Calculated properties

SrHBr (space group P4/nmm), holes | HSE06 + spin-orbit coupling | Seebeck coefficient at 300 K (doping 1e+18 per cm³) 494 μV/K | Seebeck coefficient at 300 K (doping 1e+19 per cm³) 299 μV/K | Seebeck coefficient at 300 K (doping 1e+20 per cm³) 130 μV/K | Seebeck coefficient at 300 K (doping 1e+21 per cm³) 92 μV/K
triclinic copper tungstate, W 4f7/2 core level | HSE06 | binding energy from the valence band top 32.40 eV
tetragonal CaCu2O2 (space group I41/amd, No. 141), electrons | r2SCAN + spin-orbit coupling | Seebeck coefficient at 600 K (doping 1e+18 per cm³) -416 μV/K | Seebeck coefficient at 600 K (doping 1e+19 per cm³) -226 μV/K | Seebeck coefficient at 600 K (doping 1e+20 per cm³) -82 μV/K
monoclinic LiSr2SiO4F (space group P21/m, No. 11) | r2SCAN | isochoric specific heat at 298 K 0.583 J/(g K)
LaRu2As2 (space group I4/mmm) | r2SCAN | rms displacement at 298 K (La, c) 0.097 Å | rms displacement at 298 K (La, perpendicular to c) 0.088 Å | rms displacement at 298 K (Ru, c) 0.156 Å | rms displacement at 298 K (Ru, perpendicular to c) 0.065 Å | rms displacement at 298 K (As, c) 0.105 Å | rms displacement at 298 K (As, perpendicular to c) 0.095 Å
monoclinic Ca5GeBr12 (space group C2/m, No. 12), at a temperature of 300 K | r2SCAN+rVV10 | median speed (heat carriers along the worst direction) 1.1 km/s | median lifetime (heat carriers along the worst direction) 20 ps
hexagonal TiP (titanium phosphide) (space group P63/mmc, No. 194) | r2SCAN | resistivity at 300 K (a) 24 μΩ cm | resistivity at 300 K (c) 36 μΩ cm
orthorhombic CaCuMg14O16 (space group Pmmm, No. 47), at a temperature of 300 K | r2SCAN | frequency below which heat is carried (50%) 70 cm-1 | frequency below which heat is carried (90%) 246 cm-1
alpha-mercury sulfide | r2SCAN | mean electronic permittivity 7.60 | mean static permittivity 17.4 | mean polar phonon 19 meV | mean phonon 19 meV [experiment: electronic permittivity = 6.3 (α, in the basal plane), static permittivity = 20 (cinnabar, at 1 MHz)]
melilite-type Gd2Be2GeO7 | r2SCAN | rms displacement at 298 K (O, c) 0.071 Å | rms displacement at 298 K (O, perpendicular to c) 0.077 Å
Tl2TiO3 (space group Pnma), at 300 K | r2SCAN | median free path (heat carriers) 4.5 nm | median speed (heat carriers) 1.2 km/s | median lifetime (heat carriers) 5.9 ps
cubic Ba2CaWO6 (barium calcium tungstate) (space group Fm-3m, No. 225) | HSE06 | electronic permittivity 3.97 | refractive index 1.99 | birefringence 0.000 | reflectance below the gap 0.110 | electronic polarisability 17.6 Å³ per formula unit